{"formula": "Mg2NiCu3", "sg": "R-3m", "case": "neutral Cu vacancy, 24-atom cell, from the pure elements", "xc": "DFT (r2SCAN)", "ΔE_f [eV]": 1.30}
{"formula": "Hf2Ti2N3", "sg": "P-1", "case": "neutral Hf-on-Ti antisite, 35-atom cell, from the pure elements", "xc": "PET-MAD-S 1.6 (machine-learned potential)", "ΔE_f [eV]": 0.56}
{"formula": "tetragonal ordered Ga0.4Al0.6P", "sg": "I-4m2", "case": "O(i) (q = 0) center, 50-atom cell, from the pure elements", "xc": "DFT (r2SCAN)", "remark": "doubtful: the cell isn't fully relaxed", "ΔE_f [eV]": -1.95}
{"formula": "cubic Co4MgS8Zn", "sg": "F-43m", "case": "Vac(S) (q = 0) center (next to 3 Co and 1 Mg), 28-atom cell, from the pure elements", "xc": "mBEEF", "remark": "doubtful: it includes the strain energy of another functional's geometry", "ΔE_f [eV]": 2.65}
{"formula": "orthorhombic CrIn2Se4", "sg": "Imma", "case": "In(Cr) (q = 0) center, 28-atom cell, from the pure elements", "xc": "PET-OMat-S (machine-learned potential)", "ΔE_f [eV]": 0.10}
{"formula": "Zr3Ti2N5", "sg": "I4/mmm", "case": "neutral Zr-on-Ti antisite, 50-atom cell, from the pure elements", "xc": "DFT (r2SCAN)", "ΔE_f [eV]": -0.25}
{"formula": "trigonal Al4N3P", "sg": "P3m1", "case": "Vac(N) (q = 0) center (site 1 of 3), 32-atom cell, from the pure elements", "xc": "DFT (r2SCAN)", "ΔE_f [eV]": 6.12}
{"formula": "rhombohedral AlPdSr2", "sg": "R3m", "case": "Vac(Pd) (q = 0) center, 28-atom cell, from the pure elements", "xc": "DFT-PBEsol", "ΔE_f [eV]": 2.21}